Computed values

Calculations on orthorhombic nickel monosilicide in #59 with LDA yield a density of states within about 0.2 eV of the Fermi level of 0.269 states/eV per atom and a mean Fermi velocity of 5.968 10⁵ m/s.

With HSE, we obtain for CuTa2Sb3 in P-4m2 (on the lattice of CuZr2Sb3) a density of states within about 0.2 eV of the Fermi level of 0.487 states/eV per atom.

With LDA, we obtain for tetragonal HfZn in #129 a density of states within about 0.2 eV of the Fermi level of 0.697 states/eV per atom and a mean Fermi velocity of 3.413 10⁵ m/s.

Calculations on Ti2CSi in P63/mmc (+1% biaxial strain in the (0001) plane) with mBEEF yield a density of states within about 0.2 eV of the Fermi level of 0.376 states/eV per atom, an energy relative to the unstrained cell of 2.382 meV/atom and a mean in-plane stress, positive in tension of 3.308 GPa.

With r²SCAN, we obtain for rhombohedral TiHfC₂ in #166 (on the lattice of TiVC2) a density of states within about 0.2 eV of the Fermi level of 0.120 states/eV per atom, a Drude plasma energy (mean over directions) of 3.857 eV, a Drude plasma energy (in the basal plane) of 3.801 eV, a Drude plasma energy (along c) of 3.967 eV, a resistivity times mean free path, ρλ (mean over directions) of 25.01 10⁻¹⁶ Ω m² and a resistivity times mean free path, ρλ (in the basal plane) of 26.33 10⁻¹⁶ Ω m².

With LDA, we obtain for orthorhombic titanium in #72 a density of states within about 0.2 eV of the Fermi level of 1.184 states/eV per atom.

With GGA-PBEsol, we obtain for orthorhombic vanadium digermanide in #70 a density of states within about 0.2 eV of the Fermi level of 0.735 states/eV per atom.

With LDA, we obtain for rhombohedral PtCuAl₄ in #166 a density of states within about 0.2 eV of the Fermi level of 0.346 states/eV per atom.

With GGA-PBEsol, we obtain for HfTe in P-6m2 a density of states within about 0.2 eV of the Fermi level of 0.122 states/eV per atom, a shear modulus (Hill average) of 64.63 GPa, a Young's modulus (Hill average) of 162.8 GPa, an elastic constant C11 of 154.4 GPa, an elastic constant C12 of 68.91 GPa and an elastic constant C13 of 96.25 GPa.

Calculations on CaVB4 in P6/mmm (on the lattice of CaNbB4) with r2SCAN+rVV10 yield a density of states within about 0.2 eV of the Fermi level of 0.419 states/eV per atom, a Drude plasma energy (mean over directions) of 3.940 eV, a Drude plasma energy (in the basal plane) of 4.384 eV, a Drude plasma energy (along c) of 2.852 eV, a resistivity times mean free path, ρλ (mean over directions) of 12.56 10⁻¹⁶ Ω m² and a resistivity times mean free path, ρλ (in the basal plane) of 10.62 10⁻¹⁶ Ω m².

With optB88-vdW, we obtain for Au2ZnGa2 in P-3m1 a density of states within about 0.2 eV of the Fermi level of 0.278 states/eV per atom.

With r²SCAN, we obtain for Nb3C2 in P4/mbm a density of states within about 0.2 eV of the Fermi level of 0.438 states/eV per atom, a shear modulus (Hill average) of 143.2 GPa, a Young's modulus (Hill average) of 364.6 GPa, an elastic constant C11 of 471.1 GPa, an elastic constant C12 of 190.7 GPa and an elastic constant C13 of 159.9 GPa.

With r2SCAN+D3(BJ)+SOC, we obtain for tetragonal PdPtAgGa in #139 (+2% biaxial strain in the (001) plane, other dimensions held) a density of states within about 0.2 eV of the Fermi level of 0.281 states/eV per atom, an energy relative to the unstrained cell of 13.02 meV/atom and a mean in-plane stress, positive in tension of 6.510 GPa.

With r2SCAN+rVV10, we obtain for V4FeW3 in Im-3m a density of states within about 0.2 eV of the Fermi level of 0.470 states/eV per atom.

With r²SCAN, we obtain for orthorhombic Ca₂Pd₄SiGeBi₂ in #38 a density of states within about 0.2 eV of the Fermi level of 0.456 states/eV per atom.

With GGA-PBEsol, we obtain for Cu3Te2 in R32 a density of states within about 0.2 eV of the Fermi level of 0.636 states/eV per atom, an elastic constant C11 of 133.4 GPa, an elastic constant C12 of 73.79 GPa, an elastic constant C13 of 54.24 GPa, an elastic constant C33 of 86.20 GPa and an elastic constant C44 of -2.69 GPa.